{"formula": "amorphous-phase InGaZnO4", "case": "In atom (neighbours O at 2.08, 2.10, 2.16, 2.20 and 2.25 Å; nearest metal Ga at 2.92 Å; 5.0 Å from the defect) at an O vacancy (charge +1; the missing O was bonded to 3 In; nearest metals In at 1.9 Å, In at 2.0 Å, In at 2.2 Å, Zn at 3.1 Å and In at 3.2 Å)", "xc": "r2SCAN", "remark": "not checked against measurements; a learned potential made the glass; it may ionize in a larger cell; this method's Ga and In couplings were 30 to 70% too small in two measured radicals; the isotropic part lacks core polarization; this form is never the stable one in HSE06", "isotropic hyperfine constant A_iso of ¹¹⁵In [MHz]": 140, "¹¹⁵In hyperfine interaction along the principal axis of weakest coupling [MHz]": 138, "principal value of A(¹¹⁵In) with the second-largest magnitude [MHz]": 138, "¹¹⁵In hyperfine coupling tensor principal component (largest in magnitude) [MHz]": 143}
{"formula": "In-Ga-O in the amorphous phase (In:Ga at. ratio 3:1)", "case": "In atom (neighbours O at 2.09, 2.11, 2.16, 2.17 and 2.58 Å; nearest metal In at 2.90 Å; 3.7 Å from the defect) at an O vacancy holding one H (charge 0; as H on metal; the missing O was bonded to 2 In and 2 Ga; nearest metals Ga at 2.0 Å, In at 2.3 Å, Ga at 2.4 Å, In at 2.4 Å and Ga at 3.4 Å)", "xc": "r2SCAN", "remark": "not checked against measurements; a learned potential made the glass; it may ionize in a larger cell; this method's Ga and In couplings were 30 to 70% too small in two measured radicals; the isotropic part lacks core polarization; this form is never the stable one in HSE06", "isotropic hyperfine constant A_iso of ¹¹⁵In [MHz]": 1300, "¹¹⁵In hyperfine interaction along the principal axis of weakest coupling [MHz]": 1247, "principal value of A(¹¹⁵In) with the second-largest magnitude [MHz]": 1251, "¹¹⁵In hyperfine coupling tensor principal component (largest in magnitude) [MHz]": 1404}
{"formula": "In-Ga-O in the amorphous phase (In:Ga at. ratio 2:1)", "case": "In atom (neighbours O at 2.04, 2.06, 2.14, 2.28 and 2.30 Å; nearest metal Ga at 3.29 Å; 5.08 Å from the defect) at an O vacancy (charge +1; the missing O was bonded to 1 In and 2 Ga; nearest metals Ga at 2.1 Å, Ga at 2.5 Å, In at 2.6 Å, In at 3.3 Å and Ga at 3.3 Å)", "xc": "LAK on r2SCAN geometries", "remark": "not checked against measurements; a learned potential made the glass; it may ionize in a larger cell; the isotropic part lacks core polarization; this form is never the stable one in HSE06", "isotropic hyperfine constant A_iso of ¹¹⁵In [MHz]": 223, "¹¹⁵In hyperfine interaction along the principal axis of weakest coupling [MHz]": 219, "principal value of A(¹¹⁵In) with the second-largest magnitude [MHz]": 220, "¹¹⁵In hyperfine coupling tensor principal component (largest in magnitude) [MHz]": 231}
{"formula": "amorphous In-Ga-Zn oxide (In:Ga:Zn = 5:1:6)", "case": "In atom (neighbours O at 2.05, 2.08 and 2.10 Å; H at 2.24 Å; nearest metal In at 2.97 Å; 2.11 Å from the defect) at an O vacancy holding one H (charge 0; as H on metal; the missing O was bonded to 2 In and 2 Zn; nearest metals Zn at 1.9 Å, Zn at 2.1 Å, In at 2.1 Å, In at 2.3 Å and In at 3.7 Å)", "xc": "LAK on r2SCAN geometries", "remark": "not checked against measurements; a learned potential made the glass; the isotropic part lacks core polarization; this form is never the stable one in HSE06", "isotropic hyperfine constant A_iso of ¹¹⁵In [MHz]": 1186, "¹¹⁵In hyperfine interaction along the principal axis of weakest coupling [MHz]": 1117, "principal value of A(¹¹⁵In) with the second-largest magnitude [MHz]": 1123, "¹¹⁵In hyperfine coupling tensor principal component (largest in magnitude) [MHz]": 1317}
{"formula": "amorphous In-Ga-Zn oxide (In:Ga:Zn = 3:1:2)", "case": "In atom (neighbours O at 2.05, 2.11, 2.18 and 2.28 Å; nearest metal Zn at 2.91 Å; 2.23 Å from the defect) at an O vacancy (charge +1; the missing O was bonded to 2 In and 1 Ga; nearest metals Ga at 1.7 Å, In at 2.2 Å, In at 2.4 Å, Ga at 3.2 Å and Zn at 3.4 Å)", "xc": "HSE06 on r2SCAN geometries", "remark": "not checked against measurements; a learned potential made the glass; it may ionize in a larger cell; this method's Ga and In couplings were 30 to 70% too small in two measured radicals; the isotropic part lacks core polarization; this form is never the stable one in HSE06", "isotropic hyperfine constant A_iso of ¹¹⁵In [MHz]": 937, "¹¹⁵In hyperfine interaction along the principal axis of weakest coupling [MHz]": 885, "principal value of A(¹¹⁵In) with the second-largest magnitude [MHz]": 891, "¹¹⁵In hyperfine coupling tensor principal component (largest in magnitude) [MHz]": 1034}
{"formula": "In-Zn-O in the amorphous phase (In:Zn at. ratio 1:2)", "case": "In atom (neighbours O at 2.04, 2.05, 2.08 and 2.10 Å; nearest metal Zn at 3.05 Å; 2.53 Å from the defect) at an O vacancy (charge +1; the missing O was bonded to 4 In; nearest metals In at 1.9 Å, In at 2.1 Å, In at 2.5 Å, Zn at 2.9 Å and In at 2.9 Å)", "xc": "LAK on r2SCAN geometries", "remark": "not checked against measurements; a learned potential made the glass; it may ionize in a larger cell; the isotropic part lacks core polarization; this form is never the stable one in HSE06", "isotropic hyperfine constant A_iso of ¹¹⁵In [MHz]": 22.7, "¹¹⁵In hyperfine interaction along the principal axis of weakest coupling [MHz]": 21.0, "principal value of A(¹¹⁵In) with the second-largest magnitude [MHz]": 21.8, "¹¹⁵In hyperfine coupling tensor principal component (largest in magnitude) [MHz]": 25.2}
{"formula": "In-Ga-O in the amorphous phase (In:Ga at. ratio 1:1)", "case": "In atom (neighbours O at 2.05, 2.05, 2.10, 2.19 and 2.58 Å; nearest metal Ga at 3.18 Å; 4.23 Å from the defect) at an O vacancy (charge +1; the missing O was bonded to 3 In and 1 Ga; nearest metals In at 1.9 Å, In at 2.1 Å, Ga at 2.4 Å, In at 2.6 Å and In at 3.8 Å)", "xc": "r2SCAN", "remark": "not checked against measurements; a learned potential made the glass; this method's Ga and In couplings were 30 to 70% too small in two measured radicals; the isotropic part lacks core polarization; this form is never the stable one in HSE06", "isotropic hyperfine constant A_iso of ¹¹⁵In [MHz]": 96.0, "¹¹⁵In hyperfine interaction along the principal axis of weakest coupling [MHz]": 91.0, "principal value of A(¹¹⁵In) with the second-largest magnitude [MHz]": 91.0, "¹¹⁵In hyperfine coupling tensor principal component (largest in magnitude) [MHz]": 106}
{"formula": "amorphous In-Ga-Zn-O (In:Ga:Zn = 10:1:1)", "case": "In atom (neighbours O at 2.12, 2.12, 2.14, 2.18 and 2.53 Å; H at 2.23 Å; nearest metal In at 3.37 Å; 2.23 Å from the defect) at interstitial H (charge 0; as H on metal; nearest metals Zn at 1.7 Å, In at 2.2 Å, In at 2.8 Å, In at 3.0 Å and Ga at 3.2 Å)", "xc": "HSE06 on r2SCAN geometries", "remark": "a learned potential made the glass; the structure isn't a minimum in HSE06; this method's Ga and In couplings were 30 to 70% too small in two measured radicals; the isotropic part lacks core polarization; this form is never the stable one in HSE06", "isotropic hyperfine constant A_iso of ¹¹⁵In [MHz]": -157, "¹¹⁵In hyperfine interaction along the principal axis of weakest coupling [MHz]": -143, "principal value of A(¹¹⁵In) with the second-largest magnitude [MHz]": -162, "¹¹⁵In hyperfine coupling tensor principal component (largest in magnitude) [MHz]": -166}
{"formula": "amorphous In-Ga-Zn oxide (In:Ga:Zn = 4:2:3)", "case": "In atom (neighbours O at 2.10, 2.12, 2.19, 2.22 and 2.26 Å; H at 2.01 Å; nearest metal Zn at 3.03 Å; 2.01 Å from the defect) at interstitial H (charge 0; as H on metal; nearest metals In at 2.0 Å, In at 2.2 Å, Ga at 2.3 Å, In at 2.5 Å and In at 3.3 Å)", "xc": "HSE06 on r2SCAN geometries", "remark": "a learned potential made the glass; this method's Ga and In couplings were 30 to 70% too small in two measured radicals; the isotropic part lacks core polarization; this form is never the stable one in HSE06", "isotropic hyperfine constant A_iso of ¹¹⁵In [MHz]": -23.6, "¹¹⁵In hyperfine interaction along the principal axis of weakest coupling [MHz]": 36.2, "principal value of A(¹¹⁵In) with the second-largest magnitude [MHz]": -52.8, "¹¹⁵In hyperfine coupling tensor principal component (largest in magnitude) [MHz]": -54.3}
{"formula": "amorphous In2O3", "case": "In atom (neighbours O at 2.09, 2.11, 2.16, 2.17 and 2.24 Å; nearest metal In at 3.06 Å; 2.25 Å from the defect) at an O vacancy (charge +1; the missing O was bonded to 4 In; nearest metals In at 2.0 Å, In at 2.3 Å, In at 2.4 Å, In at 2.8 Å and In at 4.0 Å)", "xc": "LAK on r2SCAN geometries", "remark": "not checked against measurements; a learned potential made the glass; it may ionize in a larger cell; the isotropic part lacks core polarization; this form is never the stable one in HSE06", "isotropic hyperfine constant A_iso of ¹¹⁵In [MHz]": 233, "¹¹⁵In hyperfine interaction along the principal axis of weakest coupling [MHz]": 205, "principal value of A(¹¹⁵In) with the second-largest magnitude [MHz]": 209, "¹¹⁵In hyperfine coupling tensor principal component (largest in magnitude) [MHz]": 285}
{"formula": "amorphous In-Ga-Zn-O (In:Ga:Zn = 2:3:1)", "case": "In atom (neighbours O at 2.09, 2.12, 2.13, 2.21 and 2.48 Å; nearest metal Zn at 3.19 Å; 2.52 Å from the defect) at interstitial H (charge 0; as H on metal; nearest metals Zn at 1.8 Å, Ga at 2.2 Å, In at 2.5 Å, Ga at 3.2 Å and Ga at 3.4 Å)", "xc": "LAK on r2SCAN geometries", "remark": "a learned potential made the glass; the structure isn't a minimum in HSE06; the isotropic part lacks core polarization; this form is never the stable one in HSE06", "isotropic hyperfine constant A_iso of ¹¹⁵In [MHz]": -141, "¹¹⁵In hyperfine interaction along the principal axis of weakest coupling [MHz]": -138, "principal value of A(¹¹⁵In) with the second-largest magnitude [MHz]": -139, "¹¹⁵In hyperfine coupling tensor principal component (largest in magnitude) [MHz]": -147}
{"formula": "amorphous In-Ga-Zn-O (In:Ga:Zn = 2:1:1)", "case": "In atom (neighbours O at 2.07, 2.09, 2.10, 2.17 and 2.38 Å; nearest metal Ga at 3.17 Å; 2.52 Å from the defect) at an O vacancy (charge +1; the missing O was bonded to 2 In and 2 Zn; nearest metals Zn at 1.9 Å, Zn at 2.0 Å, In at 2.4 Å, In at 2.5 Å and Ga at 3.3 Å)", "xc": "HSE06 on r2SCAN geometries", "remark": "not checked against measurements; a learned potential made the glass; it may ionize in a larger cell; this method's Ga and In couplings were 30 to 70% too small in two measured radicals; the isotropic part lacks core polarization; this form is never the stable one in HSE06", "isotropic hyperfine constant A_iso of ¹¹⁵In [MHz]": 223, "¹¹⁵In hyperfine interaction along the principal axis of weakest coupling [MHz]": 221, "principal value of A(¹¹⁵In) with the second-largest magnitude [MHz]": 222, "¹¹⁵In hyperfine coupling tensor principal component (largest in magnitude) [MHz]": 227}
{"formula": "amorphous In-Ga oxide (In:Ga = 1:2)", "case": "In atom (neighbours O at 2.04, 2.05, 2.05 and 2.15 Å; nearest metal Ga at 3.10 Å; 4.89 Å from the defect) at an O vacancy (charge +1; the missing O was bonded to 1 In and 2 Ga; nearest metals In at 1.9 Å, Ga at 1.9 Å, Ga at 2.3 Å, Ga at 3.1 Å and Ga at 3.7 Å)", "xc": "HSE06 on r2SCAN geometries", "remark": "not checked against measurements; a learned potential made the glass; this method's Ga and In couplings were 30 to 70% too small in two measured radicals; the isotropic part lacks core polarization; this form is never the stable one in HSE06", "isotropic hyperfine constant A_iso of ¹¹⁵In [MHz]": 93.0, "¹¹⁵In hyperfine interaction along the principal axis of weakest coupling [MHz]": 91.0, "principal value of A(¹¹⁵In) with the second-largest magnitude [MHz]": 91.0, "¹¹⁵In hyperfine coupling tensor principal component (largest in magnitude) [MHz]": 96.0}
{"formula": "amorphous In-Ga-Zn-O (In:Ga:Zn = 2:1:2)", "case": "In atom (neighbours O at 2.07, 2.09, 2.14, 2.25 and 2.29 Å; nearest metal Ga at 3.02 Å; 5.42 Å from the defect) at an O vacancy (charge +1; the missing O was bonded to 2 In, 1 Ga and 1 Zn; nearest metals Ga at 1.8 Å, Zn at 1.9 Å, In at 2.7 Å, In at 2.7 Å and Zn at 3.3 Å)", "xc": "LAK on r2SCAN geometries", "remark": "not checked against measurements; a learned potential made the glass; the isotropic part lacks core polarization; this form is never the stable one in HSE06", "isotropic hyperfine constant A_iso of ¹¹⁵In [MHz]": 28.3, "¹¹⁵In hyperfine interaction along the principal axis of weakest coupling [MHz]": 27.7, "principal value of A(¹¹⁵In) with the second-largest magnitude [MHz]": 28.2, "¹¹⁵In hyperfine coupling tensor principal component (largest in magnitude) [MHz]": 29.1}
{"formula": "amorphous In-Ga-Zn oxide (In:Ga:Zn = 5:1:3)", "case": "In atom (neighbours O at 2.11, 2.11, 2.18, 2.22, 2.24 and 2.28 Å; nearest metal Zn at 3.13 Å; 4.56 Å from the defect) at interstitial H (charge 0; as H on metal; nearest metals Zn at 1.8 Å, In at 2.0 Å, In at 2.7 Å, Zn at 2.9 Å and Zn at 3.6 Å)", "xc": "LAK on r2SCAN geometries", "remark": "a learned potential made the glass; the structure isn't a minimum in HSE06; the isotropic part lacks core polarization; this form is never the stable one in HSE06", "isotropic hyperfine constant A_iso of ¹¹⁵In [MHz]": -25.4, "¹¹⁵In hyperfine interaction along the principal axis of weakest coupling [MHz]": -17.5, "principal value of A(¹¹⁵In) with the second-largest magnitude [MHz]": -28.9, "¹¹⁵In hyperfine coupling tensor principal component (largest in magnitude) [MHz]": -29.8}
{"formula": "amorphous In-Ga-Zn-O (In:Ga:Zn = 2:1:3)", "case": "In atom (neighbours O at 2.10, 2.12, 2.17, 2.23, 2.26 and 2.35 Å; nearest metal In at 3.21 Å; 3.12 Å from the defect) at interstitial H (charge 0; as H on metal; nearest metals Zn at 1.8 Å, Zn at 1.9 Å, Zn at 2.6 Å, Ga at 2.6 Å and Zn at 3.0 Å)", "xc": "LAK on r2SCAN geometries", "remark": "a learned potential made the glass; the structure isn't a minimum in HSE06; the isotropic part lacks core polarization; this form is never the stable one in HSE06", "isotropic hyperfine constant A_iso of ¹¹⁵In [MHz]": -29.9, "¹¹⁵In hyperfine interaction along the principal axis of weakest coupling [MHz]": -28.7, "principal value of A(¹¹⁵In) with the second-largest magnitude [MHz]": -29.8, "¹¹⁵In hyperfine coupling tensor principal component (largest in magnitude) [MHz]": -31.2}